Computed values

* 1L InSe in contact with Sc(0001): r2SCAN+rVV10 (remark: the sheet didn't stay whole) unrelaxed work of separation 6.730 J/m², spacing 1.463 Å, work function of the contact 3.606 eV, change of vacuum level on adding the sheet 1.465 eV
* film of a-P₂O₅ on GaAs: dielectric-dependent PBE0 (remark: a learned potential made the glass; this method failed its lab check) calculated insulator gap 8.908 eV